compound & symmetry & case & theory & defect formation energy [eV] \\
\hline
Zn3STe2 & C222 & neutral Zn interstitial, 24-atom cell, from the pure elements & r2SCAN+rVV10 & 1.97 \\
BaMnRhP2 & I-4m2 & neutral Ba vacancy, 25-atom cell, from the pure elements & PBEsol & 3.31 \\